Calculated properties

wurtzite AlN (P63mc), Ti on Al's site, charge -1, spin 1, about C3v symmetry, nucleus: Al with 4 N at 1.89 to 1.93 Å, 4.73 Å from the atom with the most spin / hybrid DFT (HSE06) (remark: the isotropic part lacks core polarization) / smallest-magnitude principal value of the ²⁷Al hyperfine tensor: -0.64 MHz / intermediate-magnitude principal value of the ²⁷Al hyperfine tensor: -0.83 MHz / aluminum-27 A-tensor principal value with the largest magnitude: -0.83 MHz
alpha-Al$_{2}$O$_{3}$ (R$\bar{3}$c, no. 167), complex of a germanium atom occupying an aluminum lattice site and a gallium atom occupying an aluminum lattice site, charge 0, spin 1/2, about C3 symmetry, nucleus: Al with 6 O at 1.84 to 1.98 Å, 2.85 Å from the atom with the most spin, mean of 3 alike / hybrid DFT (HSE06) (remark: this charge is never the stable one; the isotropic part lacks core polarization) / smallest-magnitude principal value of the ²⁷Al hyperfine tensor: -3.34 MHz / intermediate-magnitude principal value of the ²⁷Al hyperfine tensor: -4.60 MHz / aluminum-27 A-tensor principal value with the largest magnitude: -4.86 MHz